Simulation summary

| formula | symmetry | case | expt. | theory | remark | result |
|---|---|---|---|---|---|---|
| GeTe | - | sheet | - | r²SCAN | - | ionisation energy 4.28 eV |
| delafossite AuAlO2 | R-3m | - | - | SevenNet-l3i5 (machine-learned potential) | - | single-crystal elastic constant C11 351.8 GPa; single-crystal elastic constant C12 138.0 GPa; single-crystal elastic constant C13 83.08 GPa; single-crystal elastic constant C33 294.1 GPa; single-crystal elastic constant C44 -62.25 GPa |
| monoclinic Cu2SnS3 (copper tin sulfide) | Cm | uniaxially strained by -1% along [100] | - | DFT-LDA | - | density of states within about 0.4 eV of the Fermi energy 0.358 states/eV per atom |
| monoclinic Al4B3P7 | Cm | - | - | GGA-PBE | - | shortest Al–X distance (X in the first shell) 2.294 angstrom; d_max from Al to its first coordination shell 2.409 angstrom |
| orthorhombic GeSiCSn | Pmm2 | - | - | r²SCAN | - | density of states within about 0.2 eV of the Fermi energy 0.289 states/eV per atom; ⟨vF⟩ 8.179 10⁵ m/s |
| GaAlSb2 | C2/m | -1% biaxial strain in the (001) plane | - | r²SCAN | - | average in-plane normal stress (+ tensile, − compressive) -1.050 GPa |
| wurtzite GaAs | P63mc | -2% (10-10) biaxial strain | unstrained GaAs (zincblende, F-43m): band gap = 1.42 eV (298 K) | mBJ | - | calculated direct gap Eg,dir 1.301 eV |
| β-CuBr | P63mc | - | CuBr (F-43m): band gap = 3.08 eV | PBE0 | - | calculated direct gap Eg,dir 2.368 eV |
| TlI-type SnS | - | +1.6% axial strain along [001] at fixed cross-section | - | rev-vdW-DF2 | - | strain energy per atom 1.501 meV per atom; longitudinal stress in uniaxial tension (+) or compression (−) 1.329 GPa |
| tetragonal Al2AsSb | P-4m2 | -1% (001) biaxial strain | - | BLYP | - | calculated E_gap 0.84 eV |
| monoclinic VBrCl | Cm | - | - | PBE+D3(BJ) | - | volume per atom 22.2 Å3/atom |
| tetragonal Zn-Pb-Bi compound ZnPbBi2 | P4/mmm | - | - | PET-OMat-S (machine-learned potential) | - | ΔEf 0.13 eV per atom |
| monoclinic Ba2Ti2N3F3 | Cm | - | - | PET-MAD-S 1.6 (machine-learned potential) | - | K0 79 GPa |
| tetragonal Fe-Mn-Ni compound FeMnNi | I4mm | - | - | GGA-PBEsol | not the ground state | density of states within about 0.2 eV of the Fermi energy 1.430 states/eV per atom; ⟨vF⟩ 2.261 10⁵ m/s; spin polarization P close to the Fermi level 40.52 %; maximum local spin moment 2.219 μ_B |
| tetragonal BaSrZr2O6 (barium strontium zirconium oxide) | P4/mmm | +2.4% (001) biaxial strain | - | GGA-PBEsol | - | lattice strain Δd/d0 of the (001) planes -1.056 % |
| ScF3 | Pnma | - | - | GGA-PBE | - | calculated direct gap Eg,dir 5.744 eV |